compound & case & theory & remark & result \\
\hline
gaseous RuF5 & name: ruthenium pentafluoride & binary-encounter-Bethe (BEB) theory on G0W0 levels//ωB97X-D3(BJ) & not checked against measurements & total electron ionization cross section at 15 eV 0.0840 Å²; total electron ionization cross section at 20 eV 1.43 Å²; total electron ionization cross section at 30 eV 4.59 Å²; total electron ionization cross section at 50 eV 8.00 Å²; total electron ionization cross section at 70 eV 9.50 Å²; total electron ionization cross section at 100 eV 10.3 Å² \\
gaseous OsO3F2 & name: difluorotrioxoosmium & binary-encounter-Bethe (BEB) theory on G0W0 levels//ωB97X-D3(BJ) & not checked against measurements & total electron ionization cross section at 15 eV 0.218 Å²; total electron ionization cross section at 20 eV 1.85 Å²; total electron ionization cross section at 30 eV 5.18 Å²; total electron ionization cross section at 50 eV 8.73 Å²; total electron ionization cross section at 70 eV 10.1 Å²; total electron ionization cross section at 100 eV 10.7 Å² \\
gaseous WO2F2 & name: difluorodioxotungsten & binary-encounter-Bethe (BEB) theory on G0W0 levels//ωB97X-D3(BJ) & not checked against measurements & total electron ionization cross section at 15 eV 0.304 Å²; total electron ionization cross section at 20 eV 1.81 Å²; total electron ionization cross section at 30 eV 4.60 Å²; total electron ionization cross section at 50 eV 7.49 Å²; total electron ionization cross section at 70 eV 8.66 Å²; total electron ionization cross section at 100 eV 9.14 Å² \\
gaseous GeFCl3 & name: trichlorofluorogermane & binary-encounter-Bethe (BEB) theory on G0W0 levels//ωB97X-D3(BJ) & not checked against measurements & total electron ionization cross section at 15 eV 1.03 Å²; total electron ionization cross section at 20 eV 4.01 Å²; total electron ionization cross section at 30 eV 8.39 Å²; total electron ionization cross section at 50 eV 12.2 Å²; total electron ionization cross section at 70 eV 13.0 Å²; total electron ionization cross section at 100 eV 12.8 Å² \\
gaseous HCl & name: hydrogen chloride & binary-encounter-Bethe (BEB) theory on G0W0 levels//ωB97X-D3(BJ) & not checked against measurements & total electron ionization cross section at 15 eV 0.411 Å²; total electron ionization cross section at 20 eV 1.34 Å²; total electron ionization cross section at 30 eV 2.65 Å²; total electron ionization cross section at 50 eV 3.69 Å²; total electron ionization cross section at 70 eV 3.86 Å²; total electron ionization cross section at 100 eV 3.70 Å² \\
gaseous ReO3Cl & name: chlorotrioxorhenium & binary-encounter-Bethe (BEB) theory on Hartree-Fock orbitals with an ωB97M-V threshold & not checked against measurements & total electron ionization cross section at 15 eV 0.277 Å² \\